Benchmark for Dy3CuSiSe7 (P63)

Density: expt.: 6.689 g/cm³ (hexagonal, calculated from X-ray cell) | calculated: r2SCAN 6.82 g/cm³; r²SCAN+rVV10 6.95 g/cm³; r²SCANh 6.85 g/cm³